crystal & space group & case & theory & remark & γ_surf [J/m2] & experimental value \\
\hline
Sn3Ge3SeS2Te3 & Cm & (010) surface, 12.4 Å film & PBEsol & - & 0.3 & - \\
NiCu2Al4(11-20) surface & R3m, #160 & 6.9 Å thick & PBE & - & 1.2 & - \\
CdZnSe2(11-20) surface & P3m1, #156 & 10.3 Å thick & PBEsol+D3(BJ) & doubtful: it includes the strain energy of another functional's geometry & 0.5 & - \\
AuGaPAs(11-20) surface & R3m, #160 & 7.8 Å thick & PBE & - & 0.4 & - \\
PdZnAl & F-43m & (110) surface, 4.1 Å film & MACE-MPA-0 (machine-learned potential) & - & 0.9 & - \\
dhcp cobalt(0001) surface & P63/mmc, #194 & 13.9 Å thick & LDA & doubtful: it includes the strain energy of another functional's geometry & 2.7 & Co (Fm-3m): mean surface energy = 2.282 J/m² (high temperature, near melting point) \\
Ni2PAsS2 & P21 & (001) surface, 5.6 Å film & PBE & - & 0.5 & - \\
NaLi2Sc3N3Cl3 & Cm & (010) surface, 10.0 Å film & PET-MAD-S 1.6+D3(BJ) (machine-learned potential) & - & 1.4 & - \\